Computed values

Zr4GaAsN2 (space group #187)
functional: r²SCAN
average Zr Bader charge: 1.65 e
average Ga Bader charge: -1.17 e
average As Bader charge: -1.47 e
average N Bader charge: -1.97 e